First-principles data

Task: estimate the G₀W₀@r2SCAN + r2SCAN relaxation energies result for Ce on Ga's site in wurtzite GaN (P63mc) (remark: less sure for a partly filled d or f shell; the host's gap may be too narrow; a doubtful quasiparticle; not converged with the cell's size; not checked against measurements).
Answer: donor level (+/0) above E<sub>v</sub> 2.22 eV